First-principles data

## amorphous SiO2 with 4.1 OH per nm², Si atom (in SiH; bonded to H, and to 3 O of the surface) of the adsorbed product of the step O-H* + (O)2SiHCl* → (O)3SiH* + HCl (earlier: SiHCl3 binds at O-H and loses Cl as HCl, then the grafted group loses Cl as HCl to another O-H), coverage 0.69 per nm²
r2SCAN ΔSCF on r2SCAN+rVV10 geometries results
remark: not checked against measurements; one small patch, and a learned potential made the glass; the surface is metastable, as it has a lower form; the product may have lower forms
core-level Si 2p3/2 binding-energy shift (relative to Si bonded to H and 3 Cl in gaseous SiHCl3): -0.82 eV
initial-state part of the Si 2p3/2 shift (relative to Si bonded to H and 3 Cl in gaseous SiHCl3): -0.58 eV
final-state (screening) part of the Si 2p3/2 shift (relative to Si bonded to H and 3 Cl in gaseous SiHCl3): -0.24 eV

## antipolar orthorhombic (Pbca) Hf0.25Zr0.75O2 with uncompensated vacancies on 1.56% of the O sites, stress-free, one quasi-random Zr24Hf8O63 cell
HSE06 on r2SCAN+rVV10 geometries results
remark: not checked against measurements
calculated band gap (counting any defect levels): 2.38 eV

## amorphous InGaZnO4 with a surface OH density of 6.9 nm⁻², Cl atom (in AlClHO; bonded to Al) of the adsorbed product of the step O-AlMeCl* + H2O → O-AlCl(OH)* + CH4 (earlier: AlMe2Cl monomer binds at O-H and loses Me as CH4), coverage 0.86 per nm²
r2SCAN on r2SCAN+rVV10 geometries results
remark: one small patch, and a learned potential made the glass; the surface is metastable, as it has a lower form; the product may have lower forms
Bader charge of Cl (ground state): -0.83 e
Bader charge of Cl (with the core hole, counting its charge): 0.03 e
adsorbate's gain of Bader electrons with the core hole (which overstates the charge transfer): 0.14

## OH-terminated amorphous Al2O3 (7.2 OH nm⁻²), reaction O-H* + SiH3Cl → O-SiH2Cl* + H2, 1.11 nm² cell
r2SCAN+rVV10 results
remark: this method missed its lab check on barriers; a higher saddle may lie on the way; includes a surface proton's move; one patch of a glass that a learned potential made; other bonds change too; the slab has a lower form
activation barrier (from the adsorbed state): 1.08 eV

## a-Si3N4 slab terminated by NH2 (4.3 nm⁻²) and NH (4.3 nm⁻²), reaction [C2F3O2]* + HfCp(NMe2)3 → NMe2* + [C2F3O2]Hf(C5H5)(NMe2)2 (HfCp(NMe2)3 = (cyclopentadienyl)tris(dimethylamido)hafnium) at a full inhibitor layer of CF3COOH (bound by CF3COOH + NH2* → C2O2F3* + NH3; 3.4 per nm²), less one molecule per cell,, 1.16 nm² cell
ωB97M-V//r2SCAN+rVV10 results
remark: not checked against measurements; a higher saddle may lie on the way; an unconfirmed saddle; its edge-sharing tetrahedra may be unusually reactive; one patch of a glass that a learned potential made; the slab has a lower form
transition-state energy (relative to the separated reactants): 2.08 eV
activation barrier (from the adsorbed state): 3.19 eV

## Si(110), each top Si atom capped by one H, after adsorption of 9.6 H nm⁻², 1.25 nm² cell
rev-vdW-DF2//r2SCAN+rVV10 results
remark: a rebuilt layer, which a real surface needn't reach; r2SCAN+rVV10 missed its lab check on level shifts
shift of the vacuum level from the unmodified surface (against the potential deep in the slab): 0.05 eV

## gaseous La(iPrCp)3, name: tris(isopropylcyclopentadienyl)lanthanum
r2SCAN-D4//ωB97X-D3(BJ) results
remark: not checked against measurements
vertical ionization energy: 6.74 eV
adiabatic ionization energy (the cation is rearranged): 6.66 eV
adiabatic electron affinity (the anion is rearranged): 0.52 eV
anion vertical detachment energy (the anion is rearranged): 0.53 eV

## α-quartz GeO2, hydrogen at an interstitial site (H_{i}), charge 0, spin 1/2, about C1 symmetry, nucleus: H with 1 O at 0.98 Å, part of the defect, 2.82 Å from the atom with the most spin
r2SCAN on HSE06 geometries results
remark: this charge is never the stable one
isotropic ¹H hyperfine coupling a: 21.7 MHz
axial ¹H hyperfine coupling b (A∥ = a + 2b): 4.92 MHz
net spin on the atom (in its Voronoi cell): 0.017 electrons

## C in Fd-3m, N on C's site next to S on C's site, charge +1, C3v symmetry, atom: the defect's N, with 3 C as neighbours
PBEsol at r2SCAN's lattice results
single-atom (Einstein) wavenumber (stiffest axis, with all other atoms held): 1018 cm-1

## suspended 6-cation-layer-thick TiO2 membrane cut parallel to the (101) plane of anatase (I41/amd), 2×1 cell, bare
one-shot HSE06 on r2SCAN+rVV10 orbitals and geometries results
remark: not checked against measurements
surface energy (mean of both faces): 0.59 J/m²

## W in Im-3m, cubic, Rh replacing W at the peak of the γ-surface path for a 1/2[11-1] displacement on (112)
RPBE on r2SCAN geometries results
remark: not checked against measurements
segregation energy (on the site nearest the fault plane, negative if bound): -1.189 eV

## a single Mo adatom on bare WC(0001), ending in W
r2SCAN+rVV10 results
remark: this method missed its lab check on metal adatoms
adsorption energy from the free atom (negative if bound): -4.573 eV

## Co(0001) (clean surface), isopropoxodimethylaluminium adsorbed, 0.84 nm² cell
r2SCAN+rVV10 results
molecular adsorption energy (negative if bound): -1.88 eV

## the aqueous cleavage of the Si-N bond of Si(NH2)F2-NHSiH3 (a cluster model of silicon nitride) by HF2⁻, 3 further explicit waters, etchant at 1 mol/L, associative path
r2SCAN-D4/SMD//B3LYP-D4 results
remark: this method missed its lab check; the change with temperature is unreliable; ωB97M-V's Si-N barriers are far below those from measured etch rates
log10 of the Eyring rate per bond in s⁻¹ (80 °C, 1 mol/L of etchant): 7.4

## antipolar o-ZrO2 (Pbca) with 6.25% Y cation substitution compensated by 1.56% vacancies on the O sublattice, clamped to the polar phase's (111) plane at -2% biaxial strain, in its own lowest orientation, one quasi-random Zr30Y2O63 cell
HSE06 on r2SCAN+rVV10 geometries results
remark: not checked against measurements
highest filled level relative to the polar Pca21 film's (aligned at the anions): -0.09 eV
lowest empty level relative to the polar Pca21 film's (aligned at the anions): -0.10 eV

## Ge in place of one Ru atom 4.4 Å below the Ru(10-11) surface
RPBE on rescaled rev-vdW-DF2 geometries results
remark: the same calculation in rev-vdW-DF2 missed its lab check on pure metals
substitution energy (Ge taken from solid Ge, Ru returned to solid Ru): 0.24 eV